DFT results

[r²SCAN] H interstitial in amorphous InGaZnO4, H bound to a pair of In atoms at distances of 1.89 and 1.90 Å, q = -1, no O closer to H than the one at 2.68 Å (remark: a learned potential made the glass; this method's wavenumbers just missed their lab check): highest hydrogen mode frequency, harmonic = 1590 cm^-1, Bader charge on H = -0.47 e